Calculated properties

## Be3Zn3S5Se in No. 156, -1% (0001) biaxial strain
DFT-r2SCAN results
lattice parameter a: 3.621 angstrom
lattice parameter c: 18.20 angstrom
mass per unit volume: 3.717 g/cm^3
mean distance to the closest neighbouring atom: 2.193 angstrom
minimum distance from Zn to its nearest neighbors: 2.278 angstrom
maximum first-shell Zn–neighbour separation r_max: 2.356 angstrom